Computed values

Formula, Functional, Result
CoAl(110) on ZrO2(101) (tetragonal zirconia structure), r2SCAN+rVV10, separation between the metal and substrate slabs 1.50 Å
"interface of In0.375Al0.625As0.625P0.375 with In0.1875Ga0.8125As0.9375Sb0.0625, strained to InP (001)", HSE06 + spin-orbit coupling, conduction band discontinuity ΔE_c (positive if higher in In0.1875Ga0.8125As0.9375Sb0.0625) -0.662 eV; valence band discontinuity ΔE_v (positive if higher in In0.375Al0.625As0.625P0.375) -0.539 eV; computed energy gap of In0.375Al0.625As0.625P0.375 1.749 eV; computed energy gap of In0.1875Ga0.8125As0.9375Sb0.0625 0.548 eV